First-principles data

HSE06 run on SrO2 in I4/mmm, at 12 GPa finished: electron effective mass = 0.55 electron masses
PBEsol run on LiSb3O4Br2 in Amm2 finished: electron effective mass = 0.55 electron masses
rVV10 run on Nb2Se5 in Pmmn, #59 (remark: doubtful: the gap is so narrow that the bands may be inverted) finished: electron effective mass = 0.45 electron masses
rev-vdW-DF2 run on α-As2Te3 in C2/m, #12, uniaxially strained by +1% along [001] (remark: doubtful: the gap is so narrow that the bands may be inverted) finished: electron effective mass = 0.17 electron masses; vs measured: unstrained As2Te3 (C2/m): electron mass 0.36 m_e (300 K)
r2SCAN+D3(BJ)-ATM run on GeH3F2NOS in P-1, #2, under an applied pressure of 0.5 GPa (remark: doubtful) finished: electron effective mass = 0.79 electron masses
r2SCAN run on NaLiZnO2 in P3m1, -3.6% uniaxial strain along [0001] finished: electron effective mass = 0.31 electron masses
r2SCAN+D3(BJ) run on C8H6Te2 in P21/c, #14 (remark: doubtful) finished: electron effective mass = 1.99 electron masses
rev-vdW-DF2 run on HgSe in Pnma, #62 finished: electron effective mass = 0.25 electron masses; vs measured: HgSe (zinc blende, F-43m): electron mass 0.03 m_e
PBEsol run on Cs3AuGe4 in Pmmn, #59 finished: electron effective mass = 0.92 electron masses
GLLB-SC run on Al2S3 in Cm, #8 finished: electron effective mass = 0.51 electron masses
HSE06 run on LiGaGeO4 in I-4, #82 finished: electron effective mass = 0.42 electron masses
revTPSS run on Cs2Se5 in C2/m, #12 finished: electron effective mass = 0.45 electron masses
TPSS run on In2Al2PSb3 in P-4m2 finished: electron effective mass = 0.06 electron masses
r2SCAN run on GaAlSb2 in Cm, #8 finished: electron effective mass = 0.11 electron masses
PBEsol run on Ga4TaNb3O16 in C2, -2.4% uniaxial strain along [001] (remark: doubtful) finished: electron effective mass = 1.20 electron masses
PBEsol run on palmierite-type Sr3V2O8, uniaxially strained by -1.5% along [1-100] (remark: doubtful) finished: electron effective mass = 1.98 electron masses
PBEsol+U run on Mn2P2O7 in P21/c, #14 finished: electron effective mass = 0.45 electron masses
r2SCAN run on LuGaH4F2 in I4/mmm, #139 (remark: doubtful) finished: electron effective mass = 0.41 electron masses
LAK run on AgAuSrO2 in C2/c, #15 finished: electron effective mass = 0.87 electron masses
PBEsol run on corundum-type Mg4Ta2O9, under biaxial strain of +2% in the (11-20) plane finished: electron effective mass = 1.27 electron masses
HSE06 run on La4PtO8 in Cmmm, #65, under an applied pressure of 1.5 GPa finished: electron effective mass = 0.51 electron masses
r2SCAN+D3(BJ) run on C4S6 in P21/c, #14 (remark: doubtful) finished: electron effective mass = 1.49 electron masses
PBEsol+D3(BJ) run on AsGaO2S in P4mm, #99 finished: electron effective mass = 0.25 electron masses
LDA run on Au4TeSeS6 in P1 finished: electron effective mass = 0.94 electron masses
r2SCAN+D4 run on BaSrCuAsO in P-1, #2 finished: electron effective mass = 0.74 electron masses
HSE06 run on AlPTe2Se2 in P1, #1 finished: electron effective mass = 0.57 electron masses
HLE17 run on In7GaSe5S3 in P3m1 finished: electron effective mass = 0.30 electron masses
r2SCAN run on Ba2Ca2As2O in I4/mmm, #139 finished: electron effective mass = 0.24 electron masses
GLLB-SC run on KTlI2 in R-3m, #166, under an applied pressure of 8 GPa finished: electron effective mass = 0.74 electron masses
r2SCAN run on Mg2Cd3S3Te2 in R3m, #160 finished: electron effective mass = 0.19 electron masses
r2SCAN run on orthorhombic inverse perovskite Sr3SiO, under biaxial strain of +2.4% in the (001) plane finished: electron effective mass = 0.22 electron masses
BLYP run on Sc3GaAl2N6 in Cm, #8, uniaxially strained by +1.6% along [001] finished: electron effective mass = 0.85 electron masses